Calculated properties

- AsRe2S7Sn2 [Cm], middle pair: DFT (LDA) electronic density of states near the Fermi level (within about 0.4 eV) 0.302 states/eV per atom
- α′-Ag3In [Pm-3m]: DFT-PBE (remark: doubtful) electronic density of states near the Fermi level (within about 0.4 eV) 0.308 states/eV per atom
- Cd3Pd [Pm-3m]: DFT-PBE electronic density of states near the Fermi level (within about 0.4 eV) 0.319 states/eV per atom
- hafnium monocarbide [P6_3/mmc]: SCAN electronic density of states near the Fermi level (within about 0.4 eV) 0.084 states/eV per atom